ScTiH₄ in R3̄m was studied in r2SCAN+rVV10, where its heat of formation equals -0.7 eV/atom.
Sc₂SiI₂ in R3̄m was studied in HSE06+D3, where its heat of formation equals -1.2 eV/atom.
Within r2SCAN+rVV10, (C₂H₆)(CH₄)(HCl)₂(PCl₂F) in P1 is found to have a heat of formation of -0.5 eV/atom.
NaC₄ in P1̄ was studied in r2SCAN+rVV10, where its heat of formation equals 0.0 eV/atom.
MnVO₄ in P1̄ was studied in r2SCAN+U, where its heat of formation equals -2.2 eV/atom.
Sc₂Zr₃Pt₃ in P6₃/mcm was studied in DFT (r2SCAN), where its heat of formation equals -1.0 eV/atom.
In experiments on MoS2 (P63/mmc), the formation enthalpy is -65.8 kcal/mol (298 K). Within HSE06+D3, molybdenum(IV) sulfide in P6̄m2 is found to have a heat of formation of -0.9 eV/atom.
Within DFT (PBEsol), TiCrTc₂ in Fm3̄m is found to have a heat of formation of -0.3 eV/atom.
Within r2SCAN+rVV10, Cs₂CaP₂O₆ in R3̄m is found to have a heat of formation of -2.7 eV/atom.
MgPt₂Al₄ in R3̄m was studied in DFT (PBEsol), where its heat of formation equals -0.8 eV/atom.
Ruddlesden-Popper Ba2SnO4 in I4/mmm was studied in hybrid DFT (HSE06), where its heat of formation equals -2.4 eV/atom.
V₇SbO₂₀ in P1 was studied in r2SCAN+rVV10, where its heat of formation equals -2.3 eV/atom.
Measurements on SrAl2O4 (P21) find a formation enthalpy of -554.98 kcal/mol (298 K). SrAl2O4 in P21 was studied in DFT (r2SCAN), where its heat of formation equals -3.3 eV/atom.
Sm₂IrO₆ in I4₁/a was studied in DFT (r2SCAN), where its heat of formation equals -2.4 eV/atom.
Within DFT (r2SCAN), Ac₄SbS₃ in C2/m is found to have a heat of formation of -2.1 eV/atom.
ScAsS in P3m1 was studied in DFT (r2SCAN), where its heat of formation equals -1.5 eV/atom.
Within hybrid DFT (HSE06), delafossite silver indium oxide is found to have a heat of formation of -1.1 eV/atom.
Ga₃SeS₂ in C2/m was studied in HSE06+D3, where its heat of formation equals -0.7 eV/atom.
Ta₂ReAu₃ in P4/nmm was studied in DFT (r2SCAN), where its heat of formation equals -0.1 eV/atom.
Mg5ZnSn6Sb12 in I-4 was studied in DFT (r2SCAN), where its heat of formation equals -0.2 eV/atom.
Within DFT (r2SCAN), Li₃Ti₄NbO₁₂ in R3 is found to have a heat of formation of -3.0 eV/atom.
SrMg(TeO₃)₂ in Pnma was studied in DFT (r2SCAN), where its heat of formation equals -2.0 eV/atom.
CoRh₂ in Cm was studied in DFT (r2SCAN), where its heat of formation equals 0.0 eV/atom.
Within DFT (r2SCAN), lead aluminate in P2₁ is found to have a heat of formation of -2.7 eV/atom.